DFT results

Compound	Symmetry	Method	a [Å]	Unit-cell parameter b [Å]	c [Å]	Calculated density [g/cm3]	avg. NN distance r_NN [Å]	Closest atom–atom distance [Å]
CrGeTe₂	Pnnm	DFT-PBE	6.799	7.314	4.098	6.190	2.873	2.855